Calculated properties

β-titanium(III) bromide, Hf_Ti, substituted fraction x = 1/6 by PBE+D3(BJ) => lattice constant a 6.577 Å, lattice constant c 5.992 Å, mean distance from the doped site to its 6 nearest neighbours 2.619 Å, change in volume per atom 2.488 %
monoclinic NbWSi4 in No. 12, (100)-oriented surface, slab thickness = 16.1 Å by GGA-PBE => surface energy 2.07 J/m²
TiTaC in P3m1, (11-20) surface, 6.1 Å film by GGA-PBEsol => work function 3.44 eV
In3AlGa2N6 in P31m, (10-10) surface, 5.1 Å film by GGA-PBE => ionization potential 5.19 eV